First-principles data

We ran r2SCAN+rVV10 on Li2GeSe2S (space group Cmc21) and found that its magnetic moment per atom is 0.0 μB/atom.
We ran r2SCAN meta-GGA on YIr$_{3}$ intermetallic (space group P6$_{3}$/mmc, hexagonal) and found that its magnetic moment per atom is 0.0 μB/atom.
We ran r2SCAN+rVV10 on BaSr2PdBO2N (space group P4/nmm) and found that its magnetic moment per atom is 0.0 μB/atom.
In the lab, ZnO (P63mc) shows a saturation moment per atom of 0.0045 μB (298 K, defect-induced magnetism, 480 nm thick film, maximum versus thickness; bulk is diamagnetic, SQUID magnetometry). We ran r2SCAN meta-GGA on zinc(II) oxide (space group Cmmm, orthorhombic) and found that its magnetic moment per atom is 0.0 μB/atom.